First-principles data

## NbVC2 (R-3m, rhombohedral), neutral niobium vacancy, 28-atom supercell, referenced to the pure elements
GGA-PBEsol results
formation energy E_f: 4.79 eV

## Cd5S4Se (R3m, rhombohedral), neutral interstitial sulfur, 30-atom supercell, referenced to the pure elements
r2SCAN+D4 results
formation energy E_f: 1.37 eV